Calculated properties

Al_Si in C54-TiSi₂(131) (Si/Ti termination, site depth 0.5 Å), axes a < b < c by RPBE on rescaled rev-vdW-DF2 geometries (remark: the same calculation in rev-vdW-DF2 missed its lab check on pure metals) -> substitution energy E_sub (Al on the Si site, elemental solid reference states) 0.08 eV, seg. energy (ref. like site at depth 4.6 Å, negative favors this site) -0.31 eV
Ta_5 on single-layer WS₂, lowest form found, unreacted with the surface by r2SCAN+rVV10 (remark: this method missed its lab check; rests on an intact structure that is metastable against reacting with the surface; the program warned about an electronic state) -> E_(N−1) + E_1 − E_N (adsorbed clusters and isolated adatom) 3.56 eV